First-principles data

HSE06 gives interstitial O in non-crystalline InGaZnO4 (mean over 3 sites with 1 Ga + 2 Zn around the defect's anion, Fermi level at the conduction band minimum, against ½O2) (remark: a learned potential made the glass; not checked against measurements, and a related check on crystals missed) a formation energy in charge state -2 of -1.30 eV.
transition-state theory on r²SCAN+rVV10 gives the reaction GaCl3(g) → GaCl2* + Cl* (dissociative adsorption; GaCl2 goes to the P atom and Cl to the In atom) at the two atoms of one dimer (bare In and bare P) on clean InP(001)-2×4 with mixed dimers (2.77 nm² cell) (remark: this method missed its lab check on barriers; the saddle may be that of another motion) a log10 of the surface reaction rate constant in s⁻¹, starting from the adsorbed state, at 400 °C of 9.8, a log10 of the surface reaction rate constant in s⁻¹, starting from the adsorbed state, at 550 °C of 10.4 and a log10 of the surface reaction rate constant in s⁻¹, starting from the adsorbed state, at 700 °C of 10.8.
DD-PBE0 on HSE06 geometries gives a Si vacancy next to F on the O site (V_Si–F_O) in alpha-quartz SiO2 (P3221) (charge -2, spin 1/2, about C1 symmetry, nucleus: Si with 4 O at 1.61 to 1.62 Å, 4.23 Å from the atom with the most spin) (remark: HSE06, which gave the structure, may spread the hole too far) a spin-up minus spin-down electron count in the atom's Voronoi cell of 0.001 electrons.
rev-vdW-DF2//r²SCAN+rVV10 predicts that bis(cyclopentadienyl)dimethylhafnium adsorbed on amorphous MoO3 with 4.1 OH/nm² (model of the native oxide on Mo) (1.46 nm² cell) (remark: not checked against measurements; one patch of a glass that a learned potential made) has an E_ads of the molecule (negative = bound) of -0.78 eV.
r²SCAN-D4//PBE0-D3(BJ) gives the gas-phase reaction Zn(iPr)2 + H2O → Zn(iPr)(OH) + C3H8 (remark: not checked against measurements; the barrier from the reactants' complex may be much higher) a one-step activation enthalpy at 298 K relative to the separated reactants of 59.4 kJ mol⁻¹.
B3LYP-D4/C-PCM predicts that the first transition state in the aqueous cleavage of the Si-N bond of Si(NH2)3-N(SiH3)2 (a cluster model of silicon nitride) by F⁻ with NH4⁺ (3 further explicit waters, etchant at 1 mol/L, its parts already together, associative path; at this point: Si-O forms and H transfer) has an internuclear distance of the scissile Si–N bond to the leaving group of 1.727 Å, an abs(ν_imag) of 72 1/cm, a Si···O distance for the bond being formed of 2.582 Å and an angle between the incoming and leaving groups at the reaction center of 84 degrees.
r²SCAN+rVV10 on rescaled rev-vdW-DF2 geometries gives Pt in place of one Ir atom 0.8 Å below the Si-terminated IrSi(011) surface (axes b < a < c) (remark: the same calculation in rev-vdW-DF2 missed its lab check on pure metals) a ΔE_sub (Pt from Pt(s), Ir to Ir(s)) of -0.49 eV and an energy of segregation from the corresponding site 3.5 Å deep to this site (negative if favorable) of -0.22 eV.
HSE06 predicts that Zr on the Si site (Zr_Si) in α-Si3N4 (P31c) (on the 6c site with 4 N neighbours at a mean 1.74 Å) has a distance between Zr and its nearest neighbor N in the 0 charge state of 1.98 Å, a Zr off-site displacement, q = 0 of 0.15 Å, a distance between Zr and its nearest neighbor N in the -1 charge state of 2.00 Å, a Zr off-site displacement, q = -1 of 0.28 Å, a distance between Zr and its nearest neighbor N in the -3 charge state of 2.06 Å and a Zr off-site displacement, q = -3 of 0.32 Å.
r²SCAN+rVV10//rev-vdW-DF2 gives c-CH2CH2CH2CHCHCH/Cu(111) (remark: the same calculation in rev-vdW-DF2 missed its lab check) a reaction energy of formation from gaseous CH4 and gaseous H2 of 5.76 eV.
ωB97M-V//ωB97X-D3(BJ) gives the gas-phase dissociative electron attachment e⁻ + COF2 → FCO⁻ (much stretched) + F (remark: not checked against measurements) a thermochemical threshold at 0 K of 2.86 eV.
LAK on r²SCAN geometries predicts that an O atom (bonded to 1 In and 3 Zn at 2.02 to 2.17 Å) (the higher in coupling of 2 such) in amorphous InZnO_x (In/Zn = 1/3) (defect-free, quenched sample 4) (remark: such values missed their lab check; a learned potential made the glass) has a ¹⁷O quadrupolar coupling constant C_Q of 3.20 MHz.
ωB97M-V//ωB97X-D3(BJ) gives gaseous XeF (name: xenon monofluoride) (remark: spin-contaminated) an energy of the optimised cation relative to the vertically ionised molecule of -1.52 eV.